First-principles data

HgHI [No. 1], 2D slab, layer count 1 / r2SCAN+D3(BJ) / cleavage energy 0.09 J/m2
SnGe2Si3N8 [Imm2], neutral N vacancy (next to 1 Ge and 3 Si), 28-atom cell, from the pure elements / GGA-PBEsol / energy of formation 4.04 eV
ordered Hg₀.₈Zn₀.₂Se₀.₂Te₀.₈ [No. 82], neutral Teᵢ, 30-atom supercell, elemental reference states / PET-OMAD-S+D3(BJ) (machine-learned potential) / energy of formation 1.35 eV
Y6AsS5 [C2/m] / mBEEF / computed energy gap 0.00 eV
AgK₂Cs₃Sb₂ [No. 166] / GGA-PBEsol / average electron effective mass 0.19 m₀
ordered In₀.₅Ga₀.₅Bi [No. 12] / GGA-PBEsol / shortest interatomic distance 2.780 Å
CrAsTe [Pca21], (100) surface, 9.4 Å film / GGA-PBEsol / surface energy per unit area 0.82 J/m2
NiCrMg₆O₈ [No. 123] / r2SCAN+rVV10 / average DOS within approximately ±0.4 eV of the Fermi level 0.102 states/eV per atom / spin polarisation of the electronic states near the Fermi level -31.55 % / max. atomic spin moment m_s 3.106 μ_B
ZrSn2O6 [P-31m], neutral Sn vacancy, 27-atom cell / LDA / computed maximum gap around the Fermi energy 2.577 eV / computed HOMO-LUMO gap 0.000 eV
NiBaSi(001) slab [No. 64], d_slab = 15.0 Å / r²SCAN / work function 3.76 eV
Cu₅Si [No. 189] / PET-OMAD-S (machine-learned potential) / V/N 11.4 Å^3/atom
AuCs₃Ge₄ [No. 59] / HSE06 / computed direct gap E_g,dir 1.479 eV
SnIn₃Pt₂Ca₂ [No. 8] / PET-OMAD-S (machine-learned potential) / Voigt–Reuss–Hill shear modulus 34.06 GPa / Young's modulus (Voigt–Reuss–Hill average) 88.41 GPa / ν_H 0.298
ordered Mg₀.₄Cd₀.₆S [No. 160], neutral V_{Mg} (site 1 of 2), 30-atom supercell, elemental reference states / HSE06 (remark: doubtful: it includes the strain energy of another functional's geometry) / energy of formation 6.84 eV
Y2PtGa2 [C2/m], (010) surface, 4.3 Å film / GGA-PBEsol / surface energy per unit area 1.51 J/m2
CaCuW2O8 [P-1] / r²SCAN / max. atomic spin moment m_s 0.682 μ_B
Lu₂Si₂O₇ [No. 12], Ta_{Lu}, doped with 12.5% tantalum / HSE06 / a 6.745 Å / b-axis lattice constant 8.873 Å / c lattice constant 4.704 Å / average distance from the dopant site to its 6 nearest neighbors 2.165 Å / relative variation of the volume per atom -0.826 %
La₃GeS₂(100) slab [No. 71], d_slab = 8.5 Å / GGA-PBEsol / surface energy per unit area 1.17 J/m2
Pt₂Ta(001) slab [No. 139], d_slab = 16.8 Å / r2SCAN+SOC / work function 5.35 eV
γ-AlTi [No. 123] / optB88-vdW / average DOS within approximately ±0.4 eV of the Fermi level 0.895 states/eV per atom
RuZr₅Sb₃ [No. 193], Si_{Sb}, substituted fraction x = 1/12 / GGA-PBEsol / average DOS within approximately ±0.4 eV of the Fermi level 0.697 states/eV per atom
WNb₂CN₂(112̄0) slab [No. 187], d_slab = 5.9 Å / PET-MAD-S 1.6 (machine-learned potential) / surface energy per unit area 2.90 J/m2
MnCoCaGe₂(100) slab [No. 119], d_slab = 5.9 Å / GGA-PBEsol / work function 3.86 eV
ordered Hf₂Ge₀.₅Si₀.₅ [No. 124] / GGA-PBEsol / lowest optical-branch frequency at the BZ center (negative for an imaginary mode) 98.82 1/cm